First-principles data

TlMo$_3$Te$_3$ (P6$_3$/m), free holes
functional: HSE06+SOC
S (300 K, doping 1e+18 cm⁻³): 26 μV/K
S (300 K, doping 1e+19 cm⁻³): 28 μV/K
S (300 K, doping 1e+20 cm⁻³): 4 μV/K
S (300 K, doping 1e+21 cm⁻³): -14 μV/K